Simulation summary

| Crystal | Symmetry | Method | Remark | Result |
|---|---|---|---|---|
| RbKCdO₂ | I4mm | PET-MAD-S 1.6 (machine-learned potential) | - | Voigt–Reuss–Hill shear modulus 13.17 GPa; Young's modulus E in the Hill approximation 34.70 GPa; elastic stiffness coefficient c11 42.88 GPa; elastic stiffness coefficient c12 18.48 GPa; elastic stiffness coefficient c13 22.96 GPa; elastic stiffness coefficient c33 87.78 GPa |
| LiBaSrCuO₄ | Pmmm | SevenNet-l3i5 (machine-learned potential) | - | Voigt–Reuss–Hill shear modulus 43.49 GPa; Young's modulus E in the Hill approximation 109.8 GPa; highest zone-center phonon frequency of the computed cell 544.2 cm^-1; excess enthalpy over a mechanical mixture of P4/mmm LiSr₂CuO₄ and P4/mmm LiBa₂CuO₄ 15.76 meV per atom; isotropic Poisson ratio (VRH) 0.263; longitudinal acoustic velocity (polycrystalline average) 5.164 km/s |
| Ta₂MoWC₂ | P3m1 | MACE-MPA-0 (machine-learned potential) | - | Voigt–Reuss–Hill shear modulus 105.3 GPa; Young's modulus E in the Hill approximation 279.3 GPa; elastic stiffness coefficient c11 434.5 GPa; elastic stiffness coefficient c12 155.0 GPa; elastic stiffness coefficient c13 188.0 GPa; elastic stiffness coefficient c33 493.9 GPa |
| Rb2CuBi | Cmcm | MACE-MPA-0 (machine-learned potential) | - | Voigt–Reuss–Hill shear modulus 5.87 GPa; Young's modulus E in the Hill approximation 15.47 GPa; isotropic Poisson ratio (VRH) 0.318; longitudinal acoustic velocity (polycrystalline average) 2.157 km/s; transverse elastic wave velocity in the polycrystal 1.115 km/s; θ_D from elastic constants 109.6 K |
| Hf₂ZrAl₆ | P6/mmm | PET-OMat-S (machine-learned potential) | - | Voigt–Reuss–Hill shear modulus 60.01 GPa; Young's modulus E in the Hill approximation 152.1 GPa; elastic stiffness coefficient c11 177.2 GPa; elastic stiffness coefficient c12 67.37 GPa; elastic stiffness coefficient c13 81.27 GPa; elastic stiffness coefficient c33 168.2 GPa |
| ZrNiCuAl | P-6m2 | EAM (force field) | - | Voigt–Reuss–Hill shear modulus 24.78 GPa; Young's modulus E in the Hill approximation 68.97 GPa; elastic stiffness coefficient c11 136.6 GPa; elastic stiffness coefficient c12 106.8 GPa; elastic stiffness coefficient c13 74.51 GPa; elastic stiffness coefficient c33 170.4 GPa |
| CaTiCu₂Ge | I-4m2 | PET-OMat-S (machine-learned potential) | - | Voigt–Reuss–Hill shear modulus 33.32 GPa; Young's modulus E in the Hill approximation 87.96 GPa; elastic stiffness coefficient c11 112.2 GPa; elastic stiffness coefficient c12 71.10 GPa; elastic stiffness coefficient c13 63.76 GPa; elastic stiffness coefficient c33 111.9 GPa |
| La2MoWN6 | Pm | SevenNet-l3i5 (machine-learned potential) | doubtful | Voigt–Reuss–Hill shear modulus 44.97 GPa; Young's modulus E in the Hill approximation 119.5 GPa; highest zone-center phonon frequency of the computed cell 815.3 cm^-1; isotropic Poisson ratio (VRH) 0.329; longitudinal acoustic velocity (polycrystalline average) 4.739 km/s; transverse elastic wave velocity in the polycrystal 2.393 km/s |
| Pd₃Ga₂B | Pmm2 | PET-OMat-S (machine-learned potential) | - | Voigt–Reuss–Hill shear modulus 39.05 GPa; Young's modulus E in the Hill approximation 107.2 GPa; isotropic Poisson ratio (VRH) 0.372; longitudinal acoustic velocity (polycrystalline average) 4.587 km/s; transverse elastic wave velocity in the polycrystal 2.070 km/s; θ_D from elastic constants 286.6 K |
| In₄GaP₄As | Imm2 | GFN1-xTB (tight binding) | - | Voigt–Reuss–Hill shear modulus 24.71 GPa; Young's modulus E in the Hill approximation 65.98 GPa; isotropic Poisson ratio (VRH) 0.335; empirical-model Hv 3.731 GPa; longitudinal acoustic velocity (polycrystalline average) 4.609 km/s; transverse elastic wave velocity in the polycrystal 2.294 km/s |
| Y₂PtAu | Amm2 | PET-OMAD-S (machine-learned potential) | - | Voigt–Reuss–Hill shear modulus 28.36 GPa; Young's modulus E in the Hill approximation 77.43 GPa; isotropic Poisson ratio (VRH) 0.365; longitudinal acoustic velocity (polycrystalline average) 3.540 km/s; transverse elastic wave velocity in the polycrystal 1.632 km/s; θ_D from elastic constants 194.7 K |
| Mg₃Sc₂Au₂Zn | P-4m2 | SevenNet-l3i5 (machine-learned potential) | - | Voigt–Reuss–Hill shear modulus 18.48 GPa; Young's modulus E in the Hill approximation 51.24 GPa; elastic stiffness coefficient c11 112.0 GPa; elastic stiffness coefficient c12 42.85 GPa; elastic stiffness coefficient c13 71.99 GPa; elastic stiffness coefficient c33 80.83 GPa |
| HfNiCuSi₂ | I-4m2 | SevenNet-0 (machine-learned potential) | - | Voigt–Reuss–Hill shear modulus 36.97 GPa; Young's modulus E in the Hill approximation 102.8 GPa; elastic stiffness coefficient c11 176.8 GPa; elastic stiffness coefficient c12 142.3 GPa; elastic stiffness coefficient c13 136.1 GPa; elastic stiffness coefficient c33 231.2 GPa |
| LiPd₂Cu₉ | P-3m1 | PET-OMat-S (machine-learned potential) | - | Voigt–Reuss–Hill shear modulus 46.21 GPa; Young's modulus E in the Hill approximation 123.7 GPa; highest zone-center phonon frequency of the computed cell 399.4 cm^-1; excess enthalpy over a mechanical mixture of Pm-3m PdCu₃ and Pm-3m LiCu₃ -6.461 meV per atom; isotropic Poisson ratio (VRH) 0.339; longitudinal acoustic velocity (polycrystalline average) 4.659 km/s |
| TiAgAl3 | P3m1 | PET-MAD-S 1.6 (machine-learned potential) | - | Voigt–Reuss–Hill shear modulus 44.58 GPa; Young's modulus E in the Hill approximation 116.2 GPa; elastic stiffness coefficient c11 161.1 GPa; elastic stiffness coefficient c12 71.97 GPa; elastic stiffness coefficient c13 59.13 GPa; elastic stiffness coefficient c33 180.4 GPa |
| GdOH | P4/nmm | HSE06 | - | Voigt–Reuss–Hill shear modulus 90.87 GPa; Young's modulus E in the Hill approximation 223.6 GPa; elastic stiffness coefficient c11 300.5 GPa; elastic stiffness coefficient c12 52.03 GPa; elastic stiffness coefficient c13 77.71 GPa; elastic stiffness coefficient c33 231.8 GPa |
| TaTi₄VC₃ | P3m1 | PET-OMat-S (machine-learned potential) | - | Voigt–Reuss–Hill shear modulus 50.48 GPa; Young's modulus E in the Hill approximation 136.9 GPa; elastic stiffness coefficient c11 349.6 GPa; elastic stiffness coefficient c12 86.18 GPa; elastic stiffness coefficient c13 66.23 GPa; elastic stiffness coefficient c33 299.0 GPa |
| CsNaLi₂Te₂ | P4mm | PET-OMat-S (machine-learned potential) | - | Voigt–Reuss–Hill shear modulus 7.57 GPa; Young's modulus E in the Hill approximation 19.42 GPa; elastic stiffness coefficient c11 35.34 GPa; elastic stiffness coefficient c12 2.32 GPa; elastic stiffness coefficient c13 9.53 GPa; elastic stiffness coefficient c33 21.64 GPa |
| TiCo₅ | Cmmm | PET-OMat-S (machine-learned potential) | - | Voigt–Reuss–Hill shear modulus 83.97 GPa; Young's modulus E in the Hill approximation 216.2 GPa; isotropic Poisson ratio (VRH) 0.288; longitudinal acoustic velocity (polycrystalline average) 5.817 km/s; transverse elastic wave velocity in the polycrystal 3.176 km/s; θ_D from elastic constants 468.7 K |
| BeHg₂Se₂Te | Imm2 | PBEsol | - | Voigt–Reuss–Hill shear modulus 20.82 GPa; Young's modulus E in the Hill approximation 55.35 GPa; isotropic Poisson ratio (VRH) 0.329; longitudinal acoustic velocity (polycrystalline average) 3.322 km/s; transverse elastic wave velocity in the polycrystal 1.676 km/s; θ_D from elastic constants 188.9 K |
| BaNiCu₂ | R-3m | SevenNet-0 (machine-learned potential) | - | Voigt–Reuss–Hill shear modulus 18.58 GPa; Young's modulus E in the Hill approximation 50.19 GPa; elastic stiffness coefficient c11 130.0 GPa; elastic stiffness coefficient c12 68.35 GPa; elastic stiffness coefficient c13 19.22 GPa; elastic stiffness coefficient c33 73.06 GPa |
| Na2In2S3Se | C2 | PET-MAD-S 1.6 (machine-learned potential) | - | Voigt–Reuss–Hill shear modulus 9.39 GPa; Young's modulus E in the Hill approximation 25.60 GPa; isotropic Poisson ratio (VRH) 0.363; longitudinal acoustic velocity (polycrystalline average) 3.571 km/s; transverse elastic wave velocity in the polycrystal 1.656 km/s; θ_D from elastic constants 184.4 K |
| Ga₇AlAs₇Sb | R3m | PBEsol | - | Voigt–Reuss–Hill shear modulus 39.27 GPa; Young's modulus E in the Hill approximation 98.37 GPa; elastic stiffness coefficient c11 124.4 GPa; elastic stiffness coefficient c12 41.34 GPa; elastic stiffness coefficient c13 32.64 GPa; elastic stiffness coefficient c33 134.2 GPa |
| PbCdBr2I2 | C2/m | PET-OMat-S+D3(BJ) (machine-learned potential) | - | Voigt–Reuss–Hill shear modulus 6.91 GPa; Young's modulus E in the Hill approximation 17.91 GPa; isotropic Poisson ratio (VRH) 0.296 |